formula & symmetry & system & functional & result \\
\hline
SnPtS$_2$Te$_2$ & P3m1 & (0001)-plane biaxial strain: -1% & r²SCAN+D3(BJ) & lowest optical phonon frequency at Γ (imaginary shown as negative) 24.12 cm-1 \\
germanium disulphide & P2$_1$/c & - & rVV10 & lowest optical phonon frequency at Γ (imaginary shown as negative) 61.80 cm-1 \\
anti-rutile dititanium nitride & - & -1.5% [110] uniaxial strain & r²SCAN & lowest optical phonon frequency at Γ (imaginary shown as negative) 78.89 cm-1 \\
Be3N2 & P63/mmc & - & r²SCAN & lowest optical phonon frequency at Γ (imaginary shown as negative) 248.4 cm-1 \\
HfSnSe$_2$Te$_2$ & P$\bar{3}$m1 & -1.2% [0001] uniaxial strain & rVV10 & lowest optical phonon frequency at Γ (imaginary shown as negative) 23.64 cm-1 \\
CrB-type YGe & - & [010], [100] shear strain component = +2.4% & r²SCAN & lowest optical phonon frequency at Γ (imaginary shown as negative) 108.5 cm-1 \\
Nb$_2$W$_2$CN$_3$ & Pm & - & GGA-PBEsol & lowest optical phonon frequency at Γ (imaginary shown as negative) 169.2 cm-1; EPC constant λ 0.246; 300 K electron mean free path 11.60 nm \\
Ba$_2$CdO$_3$ & C2/c & - & r²SCAN & lowest optical phonon frequency at Γ (imaginary shown as negative) 44.58 cm-1; orientationally averaged electronic relative permittivity ε$_r$,∞ 4.150; polarization-averaged long-wavelength refractive index 2.037 \\
Ba$_2$LuPO$_6$ & Fm$\bar{3}$m & (001)-plane biaxial strain: -0.8% & HISS+SOC & lowest optical phonon frequency at Γ (imaginary shown as negative) 144.7 cm-1 \\
Ta$_5$NbN$_6$ & P$\bar{6}$ & - & GGA-PBEsol & lowest optical phonon frequency at Γ (imaginary shown as negative) 149.7 cm-1; basal-plane ρ$_e$-ph at room temperature 13.65 μΩ·cm; 300 K lattice-scattering resistivity along c 11.83 μΩ·cm; EPC constant λ 0.115; 300 K electron mean free path 31.08 nm \\
SnGe4C & I-4m2 & at 3 GPa & HSE & lowest optical phonon frequency at Γ (imaginary shown as negative) 54.39 cm-1 \\
orthorhombic ruthenium diboride & - & (100)-plane biaxial strain: +0.5% & GGA-PBEsol & lowest optical phonon frequency at Γ (imaginary shown as negative) 137.4 cm-1 \\
ordered AlP$_{0.25}$As$_{0.25}$Sb$_{0.5}$ & I$\bar{4}$ & - & PET-MAD-S 1.6 (machine-learned potential) & lowest optical phonon frequency at Γ (imaginary shown as negative) 80.90 cm-1; orientation-averaged phonon thermal conductivity at room temperature 27.48 W/m·K; 300 K lattice thermal conductivity (LTC) transverse to the c axis 28.54 W/m·K; c-axis lattice thermal conductivity at room temperature 25.36 W/m·K; orientation-averaged phonon thermal conductivity at room temperature for isotopically pure material 27.95 W/m·K \\
ScPt$_2$Pb & Fm$\bar{3}$m & - & GGA-PBEsol & lowest optical phonon frequency at Γ (imaginary shown as negative) 50.81 cm-1 \\
Ge$_2$Y$_2$S$_5$ & P$\bar{3}$m1 & in the Ge$_2$Bi$_2$S$_5$ lattice & r²SCAN+rVV10 & lowest optical phonon frequency at Γ (imaginary shown as negative) -94.66 cm-1 \\
Mg2NbPd3 & P4/mmm & +2% biaxial strain in the (100) plane & HSE & lowest optical phonon frequency at Γ (imaginary shown as negative) 76.86 cm-1 \\
TeBr3 & Cm & - & optB88-vdW & lowest optical phonon frequency at Γ (imaginary shown as negative) 27.86 cm-1 \\
LuH2Cl & R-3m & - & HSE06+D3(BJ) & lowest optical phonon frequency at Γ (imaginary shown as negative) 54.87 cm-1 \\
Ba2P & I41/amd & - & MACE-MPA-0 (machine-learned potential) & lowest optical phonon frequency at Γ (imaginary shown as negative) 39.78 cm-1 \\
Ru$_4$PtNi & Cmmm & - & r²SCAN & lowest optical phonon frequency at Γ (imaginary shown as negative) 123.0 cm-1 \\
Cd$_2$SiTe$_4$ & I$\bar{4}$2m & - & r²SCAN+D4 & lowest optical phonon frequency at Γ (imaginary shown as negative) 43.54 cm-1; orientationally averaged electronic relative permittivity ε$_r$,∞ 7.415; polarization-averaged long-wavelength refractive index 2.723; double refraction (n$_e$ − n$_o$) -0.004 \\
TiPt$_6$Pd & P4/mmm & at 5 GPa & r²SCAN & lowest optical phonon frequency at Γ (imaginary shown as negative) 89.08 cm-1 \\
GeSbTe$_3$ & R3m & under uniaxial strain of -2.4% in the [1$\bar{1}$00] direction, other dimensions fixed & LDA & lowest optical phonon frequency at Γ (imaginary shown as negative) 51.16 cm-1 \\
Ag2CdSiSeTe3 & Cm & -1.2% biaxial strain in the (100) plane & HSE & lowest optical phonon frequency at Γ (imaginary shown as negative) 30.19 cm-1 \\